Simulation summary

the reaction Si2H6* → 2 SiH3* on Ru(10-15) precovered with 8.9 O per nm² (1.35 nm² cell) was studied in rev-vdW-DF2 (remark: this method missed its lab check on clean surfaces' barriers; the layer rearranges into a higher form than its reference, and a lower one may exist; the search may have missed a lower arrangement of the layer), where its transition-state energy relative to the separately adsorbed products equals 3.19 eV and its Ea,app (from the gas-phase reactant) equals -0.65 eV.